Computed values

1. reaction Ru(EtCp)2* → Ru(EtCp)* + (EtCp)* on Ru(0001) precovered with 7.5 CO per nm², 1.59 nm² cell: optB88-vdW//rev-vdW-DF2 (remark: the same calculation in rev-vdW-DF2 missed its lab check on clean surfaces' barriers; the clean surface's value is doubtful; DFT didn't follow the whole path) coverage-induced shift of the transition-state energy from its clean-surface value, both relative to the gas phase -0.73 eV
2. alpha-quartz silica, complex formed by Ga incorporated on the Si sublattice and Zr incorporated on the Si sublattice, net spin 1 μB at charge 0 and 0 μB at charge -1: HISS (remark: the pair isn't bound at some charges; such values missed their lab check) vertical transition energy for radiative electron capture, initial charge state 0 4.89 eV, vertical photoionisation energy for electron release from charge state -1 8.21 eV, classical (Franck-Condon) emission energy for radiative hole capture at charge -1 0.77 eV, vertical photoionisation energy for hole release from charge state 0 4.08 eV
3. wurtzite aluminum nitride, complex formed by C incorporated on the N sublattice and Hf incorporated on the Al sublattice, charge +1, spin 1/2, about C3v symmetry, nucleus: Hf with 3 N at 2.02 to 2.03 Å and 1 C at 2.09 Å, part of the defect, 2.09 Å from the atom with the most spin: PBEsol on HSE06 geometries (remark: the isotropic part lacks core polarization) A_iso(¹⁷⁷Hf) 287 MHz, dipolar ¹⁷⁷Hf hyperfine coupling constant T (A∥ = a_iso + 2T) 21.6 MHz
4. amorphous In-Ga oxide (In:Ga = 1:5), O atom (of a hydroxyl; neighbours Ga at 1.89 Å (which has 4 O), Ga at 1.90 Å (4 O); H at 1.018 Å; 1.02 Å from the defect) at interstitial H (charge +1; as a hydroxyl; nearest metals Ga at 2.3 Å, Ga at 2.5 Å, Ga at 2.6 Å, Ga at 3.0 Å and Ga at 3.2 Å): r²SCAN with half a core hole (remark: such values missed their lab check; a learned potential made the glass) O K-edge absorption onset shift relative to the same atom without the defect 2.64 eV, E_centroid(with defect) − E_centroid(without defect) for the same atom's O K-edge absorption 1.83 eV